{"compound": "Ra2Be4AsP3", "space_group": "Amm2", "method": "HSE06 hybrid DFT", "average distance d_avg from As to the 4 nearest atoms [Å]": 2.337}
{"compound": "SnCu7", "space_group": "Fm-3m", "method": "HSE12", "calculated E_gap [eV]": 0.00}